Simulation summary

When the (010) surface of GeSi2N4 (P21/m) (7.4 Å film) is calculated with HSE06@PBE, the calculated band gap is 2.34 eV.

We ran r2SCAN meta-GGA on O<sub>i</sub><sup>0</sup> in NbW (Cmmm) (W-rich environment, 32 atoms per supercell) (remark: doubtful: it includes the strain energy of another functional's geometry) and found that its ΔE<sub>f</sub> is -2.03 eV.